DFT results

triclinic ordered ZnS0.6Te0.2Se0.2 (space group P1) by DFT-PBEsol → mixing energy relative to Zn5S3Se2 and Zn5S3Te2 in the C2 structure 3.615 meV/atom